Simulation summary

With r2SCAN meta-GGA, we obtain for wurtzite magnesia [P63mc] a G_Hill of 47.41 GPa, a Young's modulus (Voigt–Reuss–Hill average) of 126.2 GPa, an elastic tensor component C11 of 209.7 GPa, an elastic tensor component C12 of 109.9 GPa and an elastic tensor component C13 of 103.7 GPa. Experimentally, MgO (Fm-3m) has a Young's modulus of 332 GPa (Kodak Irtran 5). Experimentally, MgO (periclase, Fm-3m) has a shear modulus of 129.4 GPa (298 K, Voigt-Reuss-Hill average).
With DFT (PBEsol), we obtain for SrO2 (strontium peroxide) [I4/mmm] (at a pressure of 4 GPa) a G_Hill of 50.83 GPa, a Young's modulus (Voigt–Reuss–Hill average) of 131.4 GPa, an elastic tensor component C11 of 196.6 GPa, an elastic tensor component C12 of 91.57 GPa and an elastic tensor component C13 of 49.78 GPa.
Calculations on Hf2ZrNbO8 [P2] with MACE-MPA-0 (machine-learned potential) yield a G_Hill of 37.60 GPa, a Young's modulus (Voigt–Reuss–Hill average) of 103.9 GPa, a Poisson's ratio (Voigt–Reuss–Hill average) of 0.382, a polycrystalline longitudinal sound velocity of 5.481 km s⁻¹, a S-wave velocity of the polycrystalline material of 2.398 km s⁻¹ and a Debye temperature from elastic constants of 333.2 K.
With SevenNet-0 (machine-learned potential), we obtain for InScO3 [P2/m] a G_Hill of 33.13 GPa, a Young's modulus (Voigt–Reuss–Hill average) of 91.63 GPa, a Poisson's ratio (Voigt–Reuss–Hill average) of 0.383, a polycrystalline longitudinal sound velocity of 5.570 km s⁻¹, a S-wave velocity of the polycrystalline material of 2.426 km s⁻¹ and a Debye temperature from elastic constants of 353.8 K.